Simulation summary

formula, symmetry, case, method, remark, result
trigonal ZrHfO, P3m1, +2.4% [0001]/[1-100] shear strain, r2SCAN, -, density of electronic states g(E) within roughly 0.2 eV on either side of the Fermi level 0.248 states/eV per atom; ⟨vF⟩ 6.174 10⁵ m/s; isotropically averaged Drude plasma energy 4.221 eV; mean ρ0 × λ over crystal directions 18.70 10⁻¹⁶ Ω m²; energy difference ΔE with respect to the unstrained lattice 3.152 meV per atom; shear stress σs 2.660 GPa
monoclinic MoP2 (molybdenum diphosphide), C2/m, same cell size and shape as NbP2, SG4, -, density of electronic states g(E) within roughly 0.2 eV on either side of the Fermi level 0.332 states/eV per atom
Zr4CSb2P, P-3m1, -, PBEsol, -, density of electronic states g(E) within roughly 0.2 eV on either side of the Fermi level 0.539 states/eV per atom; polycrystalline shear modulus in the Voigt-Reuss-Hill approximation 51.17 GPa; VRH Young's modulus 136.4 GPa; c11 162.6 GPa; c12 119.6 GPa; c13 112.8 GPa
orthorhombic Sn3Si6C, Imm2, at a pressure of 1 GPa, vdW-DF2, -, density of electronic states g(E) within roughly 0.2 eV on either side of the Fermi level 0.140 states/eV per atom
1T-silicon ditelluride, -, uniaxial [11-20] strain of -1%, optB88-vdW, -, density of electronic states g(E) within roughly 0.2 eV on either side of the Fermi level 0.476 states/eV per atom; ⟨vF⟩ 4.736 10⁵ m/s; energy difference ΔE with respect to the unstrained lattice 0.337 meV per atom; applied uniaxial stress (σ > 0 for tension) -0.423 GPa
tetragonal PtLaAs, I41md, -, WC, -, density of electronic states g(E) within roughly 0.2 eV on either side of the Fermi level 0.494 states/eV per atom
rhombohedral AlPd2Fe2, R-3m, same cell size and shape as Fe2Co2Al, HISS, -, density of electronic states g(E) within roughly 0.2 eV on either side of the Fermi level 0.362 states/eV per atom; spin polarization P close to the Fermi level -47.83 %; maximum atom-resolved spin moment 3.182 μB
ReB2-type ruthenium diboride, P63/mmc, uniaxial [0001] strain of +1%, r2SCAN-L, -, density of electronic states g(E) within roughly 0.2 eV on either side of the Fermi level 0.395 states/eV per atom; energy difference ΔE with respect to the unstrained lattice 1.889 meV per atom; applied uniaxial stress (σ > 0 for tension) 7.076 GPa
Ba2CuAl2, R-3m, -, HSE06, -, density of electronic states g(E) within roughly 0.2 eV on either side of the Fermi level 0.708 states/eV per atom; c11 63.32 GPa; c12 16.50 GPa; c13 1.61 GPa; c33 33.26 GPa; c44 -5.24 GPa
trigonal Zr3S4Te2, P3m1, "(0001) biaxial strain, ε∥ = -3%, ε⊥ = 0", r2SCAN+D3(BJ), -, density of electronic states g(E) within roughly 0.2 eV on either side of the Fermi level 0.255 states/eV per atom; energy difference ΔE with respect to the unstrained lattice 21.12 meV per atom; direction-averaged in-plane stress σip (positive for tension) -4.469 GPa
trigonal Rh3Ge2, P-3m1, -, r2SCAN, -, "density of electronic states g(E) within roughly 0.2 eV on either side of the Fermi level 0.269 states/eV per atom; isotropically averaged Drude plasma energy 5.235 eV; free-carrier plasma energy in the ab plane 5.313 eV; unscreened plasma frequency along c 5.073 eV; mean ρ0 × λ over crystal directions 14.59 10⁻¹⁶ Ω m²; bulk resistivity × MFP, basal plane 14.67 10⁻¹⁶ Ω m²"
tetragonal Cd3Ir2Fe, P4/mmm, -, r2SCAN+SOC, not the ground state, density of electronic states g(E) within roughly 0.2 eV on either side of the Fermi level 0.395 states/eV per atom; maximum atom-resolved spin moment 3.090 μB; largest absolute orbital contribution to an atom's magnetic moment 0.090 μB